[HSE06@PBE] orthorhombic ZnSiO3 (space group Ibam), -1.2% uniaxial strain along [001]: theoretical lowest direct bandgap = 5.484 eV
[GW (G0W0 from PBE)] trigonal Cd3S2Se (space group P3m1), -3% biaxial strain in the (0001) plane, other dimensions held: theoretical lowest direct bandgap = 1.336 eV